We ran RPBE//r²SCAN+rVV10 on Si(110) with one H on every top Si atom after H→F exchange of 0.8 per nm² (1.25 nm² surface cell) (remark: r2SCAN+rVV10 missed its lab check on level shifts) and found that its ΔE$_{vac}$ vs. the unmodified surface (referenced to the potential deep in the slab) is 0.14 eV.
When the surface obtained by adsorbing 7.5 HF per nm² on bare a-HfO$_2$ (1.20 nm² surface cell) is calculated with rev-vdW-DF2//r²SCAN+rVV10 (remark: a rebuilt layer, which a real surface needn't reach; one patch of a glass that a learned potential made), the ΔE$_{vac}$ vs. the unmodified surface (referenced to the potential deep in the slab) is 0.33 eV.
We ran HSE06//r²SCAN+rVV10 on the hydroxylated (0001) surface of α-Al$_2$O$_3$, carrying 15.3 bridging OH per nm², with 0.7 HCl per nm² adsorbed (1.37 nm² surface cell) and found that its ΔE$_{vac}$ vs. the unmodified surface (referenced to the potential deep in the slab) is 1.11 eV.
When the (0001) surface of β-Si$_3$N$_4$ bearing 6.0 OH and 6.0 NH per nm², after 2.0 OH per nm² were replaced by Cl (1.50 nm² surface cell) is calculated with rev-vdW-DF2//r²SCAN+rVV10 (remark: the starting surface has a lower form), the ΔE$_{vac}$ vs. the unmodified surface (referenced to the potential deep in the slab) is -0.12 eV.
We ran r²SCAN+rVV10 on the (101) surface of anatase TiO$_2$, initially clean, following adsorption of 7.8 HCl nm⁻² (1.16 nm² surface cell) and found that its ΔE$_{vac}$ vs. the unmodified surface (referenced to the potential deep in the slab) is 0.90 eV.
We ran RPBE//r²SCAN+rVV10 on wurtzite ZnO(0001), hydroxylated at 5.6 bridging OH per nm², with Br substituted for 1.8 OH per nm² (1.08 nm² surface cell) (remark: a rebuilt layer, which a real surface needn't reach; the polar slab has an unscreened field) and found that its ΔE$_{vac}$ vs. the unmodified surface (referenced to the potential deep in the slab) is 1.41 eV.
When H-adsorbed AlN(10-10) (θ = 8.6 H/nm², initially adsorbate-free surface) (0.93 nm² surface cell) is calculated with r²SCAN+rVV10, the ΔE$_{vac}$ vs. the unmodified surface (referenced to the potential deep in the slab) is 0.80 eV.
When Si0.5Ge0.5(100)-(2×1), with one H on each dimer atom, after replacing 0.8 H per nm² by Cl (1.23 nm² cell) is calculated with HSE06//r²SCAN+rVV10 (remark: one random arrangement of the alloy; r2SCAN+rVV10 missed its lab check on level shifts), the ΔE$_{vac}$ vs. the unmodified surface (referenced to the potential deep in the slab) is 0.20 eV.